At the r2SCAN+rVV10 level, the band of the O-H stretch of weakly hydrogen-bonded OH bonded to Si (the lower in wavenumber of 2 such; one mode per cell) at the reacting site before the step O-H* + SiH3(NiPr2) → O-SiH3* + HNiPr2 on α-cristobalite SiO2(101) with 4.9 single silanols per nm² (1.6 nm² cell) (remark: such values missed their lab check in r2SCAN+rVV10) shows a harmonic frequency of 3697 1/cm and a harmonic frequency with H replaced by D of 2693 1/cm.
At the rev-vdW-DF2 level, the band of the Ga-O stretch of OH bonded to Ga (one mode per cell) at the reacting site before the step O-H* + O-SiMe2(NMe2)* → (O)2SiMe2* + HNMe2 (earlier: SiMe2(NMe2)2 binds at O-H and loses NMe2 as HNMe2) on amorphous InGaZnO4 with 6.9 OH per nm² (1.2 nm² cell) (remark: such values missed their lab check in r2SCAN+rVV10; one small patch, and a learned potential made the glass) shows a harmonic frequency of 582 1/cm.